Calculated properties

r2SCAN run on CaFe2O4-type BaDy2O4 finished: position of the strongest infrared absorption band = 247 cm⁻¹, IIR of the strongest band = 1950 km/mol, total intensity of the IR-active modes = 5628 km/mol, highest polar LO phonon frequency = 580 cm⁻¹
r2SCAN+U and HSE06 run on TlFeO3 (thallium iron oxide) in Pnma finished: position of the strongest infrared absorption band = 292 cm⁻¹, IIR of the strongest band = 942 km/mol, total intensity of the IR-active modes = 5203 km/mol, highest polar LO phonon frequency = 618 cm⁻¹